Simulation summary

[rev-vdW-DF2//r2SCAN+rVV10] initially bare Rh(111), after adsorbing 12.1 N per nm², 0.75 nm² cell (remark: a rebuilt layer, which a real surface needn't reach; r2SCAN+rVV10 missed its lab check on level shifts; r2SCAN+rVV10's magnetism here may be an artefact): electron work function = 5.84 eV, ΔΦ relative to the unmodified surface = 0.39 eV
[PBEsol on rescaled r2SCAN geometries] hexagonal Os (P6₃/mmc, hexagonal), freestanding 0.65-nm-thick (0001)-oriented thin film, slab of 3 atomic layers, ordered F adlayer (7.7 atoms/nm²) on the top surface (remark: this method missed its lab check on elements' work functions): mean work function φ (upper and lower surfaces) = 6.20 eV